DFT results

transition-state theory on optB88-vdW//r²SCAN+rVV10 run on clean Ru(0001), reaction [C6H5N]H* + NiCp2 → [C6H5N]Ni(C5H5)* + CpH (NiCp2 = bis(cyclopentadienyl)nickel) at a full inhibitor layer of aniline (bound by aniline → C6H6N* + ½ H2; 1.9 per nm²), less one molecule per cell,, 1.57 nm² supercell, gas pressure 10 Pa (remark: not checked against measurements; a higher saddle may lie on the way; a spectator ligand has slipped on or left its metal; its electronic state is in doubt; with estimated vibrations) finished: log10 of the net rate per site in s⁻¹ at 150 °C, ignoring competing reactions = -12.7, log10 of the net rate per site in s⁻¹ at 250 °C, ignoring competing reactions = -7.8, log10 of the net rate per site in s⁻¹ at 350 °C, ignoring competing reactions = -4.4